| crystal | space group | system | functional | remark | result |
|---|---|---|---|---|---|
| AlGa3N4 | Imm2 | - | PBE+D3(BJ) | - | me* 0.18 m₀ |
| ZnSnO3 | P2/c | -1% isotropic strain within the (001) plane | MACE-MPA-0+D3(BJ) (machine-learned potential) | without LO-TO splitting | highest phonon wavenumber at q = 0 (without LO–TO splitting) 638 1/cm |